{"compound": "YScN2", "space_group": "C2", "system": "P substituting for N (site 1 of 3), 1 in 24", "method": "PBEsol", "substitution energy [eV]": 2.50}
{"compound": "As4 S1 Sc5", "space_group": "I4/m", "method": "PET-OMat-S (machine-learned potential)", "formation energy from the elements [eV/atom]": -1.49}